crystal  case  functional  remark  result
a-Si$_{0.6}$Al$_{0.4}$O$_{1.8}$/InAs  -  r2SCAN with hybrid band edges  a learned potential made the glass; this method failed its lab check  E$_c$(Si$_{0.6}$Al$_{0.4}$O$_{1.8}$) - E$_c$(InAs) 5.133 eV; E$_v$(InAs) - E$_v$(Si$_{0.6}$Al$_{0.4}$O$_{1.8}$) 3.338 eV
Cmcm FeAl6(001) on Cmce LaOS(111)  -  r2SCAN+rVV10 with HSE06 band edges  this method failed a lab check: a barrier's change between two metals on one substrate  φ$_{Bn}$ 0.79 eV; φ$_{Bp}$ 1.72 eV
Ti$_5$Ge$_3$ on top of AlGaN$_2$(0001)  -  r2SCAN with HSE06 band edges  this method failed its lab check  φ$_{Bn}$ 1.05 eV; φ$_{Bp}$ 3.13 eV
MgB$_2$ on top of 6H-SiC(000$\bar{1}$)  -  r2SCAN with HSE06 band edges  this method failed its lab check  φ$_{Bn}$ 1.54 eV; φ$_{Bp}$ 1.37 eV
Fe(110) on Si$_3$N$_4$(0001) (α-silicon nitride structure)  -  r2SCAN+rVV10 with HSE06 band edges  -  φ$_{Bn}$ 3.61 eV
TiCr2 on diamond(111)  -  r2SCAN with HSE06 band edges  this method failed its lab check  φ$_{Bn}$ 3.98 eV; φ$_{Bp}$ 1.31 eV
MgAg on GaN(0001)  -  r2SCAN with HSE06 band edges  this method failed its lab check  φ$_{Bn}$ 1.37 eV; φ$_{Bp}$ 1.78 eV
YZn(100) [Pm$\bar{3}$m]/SrMoO$_4$(001) [I4$_1$/a] contact  -  r2SCAN+rVV10 with HSE06 band edges  this method failed a lab check: a barrier's change between two metals on one substrate  φ$_{Bn}$ 0.45 eV; φ$_{Bp}$ 4.73 eV
TaGe$_2$(10$\bar{1}$0) [P6$_2$22]/AlP(110) [F$\bar{4}$3m] contact  -  r2SCAN+rVV10 with HSE06 band edges  this method failed a lab check: a barrier's change between two metals on one substrate  φ$_{Bn}$ 0.70 eV; φ$_{Bp}$ 1.57 eV
aluminum replacing silicon at the interface between TiSi(101) and Si(001)  1.69×10¹⁴ cm⁻²  HSE06  an idealized interface; the same calculation in r2SCAN failed its lab check  Schottky barrier height for electrons 0.70 eV; Schottky barrier height to p-type material, φ$_{Bp}$ 0.46 eV
Ni$_2$Ge on top of CdSe(000$\bar{1}$)  -  r2SCAN with HSE06 band edges  this method failed a lab check: a barrier's change between two contacts on one III–V crystal; this method failed a lab check: a barrier's change between two nitrides or other such compounds on Si or Ge  φ$_{Bn}$ 0.13 eV; φ$_{Bp}$ 1.29 eV
ZrRu(110) [Pm$\bar{3}$m]/Ag$_2$GeO$_3$(011) [P2$_1$2$_1$2$_1$] contact  -  r2SCAN+rVV10 with HSE06 band edges  this method failed a lab check: a barrier's change between two metals on one substrate  φ$_{Bn}$ -0.16 eV; φ$_{Bp}$ 1.40 eV